Calculated properties

At the HSE06 level, C(i) in monoclinic ZrO2 in No. 14 (net spin 1 μB at charge +1 and 0 μB at charge 0) (remark: one charge is never the lowest (negative U); such barriers missed their lab check, and real ones can be far lower) shows a classical thermal barrier for electron capture from the 1D configuration-coordinate model, starting charge state +1 of 0.02 eV and a ΔEb for e⁻ capture (Marcus), initial charge state +1 of 0.02 eV.

At the HSE06 level, the Si vacancy complexed with a vanadium-for-Si substitution in 4H-SiC (on the hexagonal site of Si and the quasi-cubic site of Si, net spin 1 μB at charge 0 and 2 μB at charge -1) (remark: the same atoms are lower as another defect; the spin is unsure; may be a broken-symmetry spin state; from an extrapolated curve; such barriers missed their lab check, and real ones can be far lower) shows a classical thermal barrier for electron capture from the 1D configuration-coordinate model, starting charge state 0 of 1.96 eV.

According to DD-r²SCAN, W on Hf's site in HfO2 in Pca21 (net spin 3 μB at charge -1 and 2 μB at charge -2) (remark: one charge is never the lowest (negative U); from an extrapolated curve; such barriers missed their lab check, and real ones can be far lower) has a classical thermal barrier for electron capture from the 1D configuration-coordinate model, starting charge state -1 of 0.01 eV and a ΔEb for e⁻ capture (Marcus), initial charge state -1 of 0.02 eV.

According to HISS, H(i)–V(Ga) in wurtzite GaN in No. 186 (net spin 1 μB at charge +1 and 2 μB at charge 0) (remark: the spin is unsure; may be a broken-symmetry spin state; the carrier's state changes on the way, so the curve is extrapolated; from an extrapolated curve; such barriers missed their lab check, and real ones can be far lower) has a classical thermal barrier for electron capture from the 1D configuration-coordinate model, starting charge state +1 of 2.00 eV.

According to HSE06, Co(Ga) in monoclinic Ga2O3 (on the Ga site with 6 O neighbours at a mean 2.00 Å, net spin 2 μB at charge 0 and 3 μB at charge -1, in a metastable form at charge 0) (remark: a lower electronic state was found; the host also self-traps holes; from an extrapolated curve; such barriers missed their lab check, and real ones can be far lower) has a classical barrier for hole capture at charge state -1 (configuration-coordinate diagram) of 0.24 eV.

At the HISS level, H(i)–Mg(Hf) in HfZrO4 in No. 7 (net spin 1 μB at charge 0 and 0 μB at charge -1, in a metastable form at charge 0) (remark: one charge is never the lowest (negative U); the carrier changes its orbital on the way; the host also self-traps holes; from an extrapolated curve; such barriers missed their lab check, and real ones can be far lower) shows a classical barrier for hole capture at charge state -1 (configuration-coordinate diagram) of 0.04 eV.

According to HSE06, Cr(Ti) in anatase (TiO2) (net spin 2 μB at charge +2 and 1 μB at charge +1) (remark: the same atoms are lower as another defect; the spin is unsure; the host also self-traps holes; from an extrapolated curve; such barriers missed their lab check, and real ones can be far lower) has a classical barrier for hole capture at charge state +1 (configuration-coordinate diagram) of 0.05 eV and an Eb (Marcus), hole capture, q = +1 of 0.06 eV.

According to HSE06, F(i)–Zn(Si) in diamond cubic Si (net spin 2 μB at charge +1 and 1 μB at charge 0) (remark: the spin is unsure; from an extrapolated curve; such barriers missed their lab check, and real ones can be far lower) has a classical thermal barrier for electron capture from the 1D configuration-coordinate model, starting charge state +1 of 2.36 eV, a ΔEb for e⁻ capture (Marcus), initial charge state +1 of 1.25 eV and an Eb (Marcus), hole capture, q = 0 of 0.02 eV.

At the HISS level, H(i)–C(N) in beta-Si3N4 (on the N site with 3 Si neighbours at a mean 1.74 Å, net spin 1 μB at charge -1 and 0 μB at charge -2, in a metastable form at charge -1) (remark: one charge is never the lowest (negative U); the pair isn't bound at some charges; one vibration describes it poorly; such barriers missed their lab check, and real ones can be far lower) shows a classical thermal barrier for electron capture from the 1D configuration-coordinate model, starting charge state -1 of 0.14 eV.